DFT results

Formula & System & Theory & Remark & Result \\
\hline
tetragonal Ti₅Si₄ (001)/cubic RbH (100) stack & - & r²SCAN+rVV10 with HSE06 band edges & this method failed a lab check: a barrier's change between two metals on one substrate & n-type SBH 0.90 eV; p-type SBH 3.00 eV \\
O-terminated diamond (100)–TaRh₃ interface & - & r²SCAN with HSE06 band edges & this method failed its lab check & n-type SBH 2.96 eV; p-type SBH 2.34 eV \\
monolayer InSe on Nb2CS2 & - & r²SCAN+rVV10 with HSE06 band edges & this method failed a lab check: a barrier's change between two contacts, against spectra & n-type SBH 1.57 eV; p-type SBH 0.842 eV \\
Ge substituting for Ga at the Au(001)/β-Ga₂O₃(100) interface & 2.83×10¹⁴ per cm² & r2SCAN meta-GGA & a lone dopant may differ; an idealized interface; this method failed its lab check on Si and Ge & electron injection barrier at the contact 0.31 eV; Schottky barrier height to p-type material, φBp 2.72 eV \\
I-4 Ni3P(110) on Pn-3m Cu2O(110) & - & r²SCAN+rVV10 with HSE06 band edges & this method failed a lab check: a barrier's change between two metals on one substrate & n-type SBH 1.05 eV; p-type SBH 0.90 eV \\
Pd(111) on NaF(110) (rock salt structure) & - & r²SCAN+rVV10 with HSE06 band edges & - & n-type SBH 4.31 eV \\
Fddd TiGe2(111) on Cmcm SnSe(111) & - & r²SCAN+rVV10 with HSE06 band edges & this method failed a lab check: a barrier's change between two metals on one substrate & n-type SBH 0.08 eV; p-type SBH 0.40 eV \\
AlGaN₂ (10-10)–HfRu interface & - & r²SCAN with HSE06 band edges & this method failed its lab check & n-type SBH 0.85 eV; p-type SBH 3.33 eV \\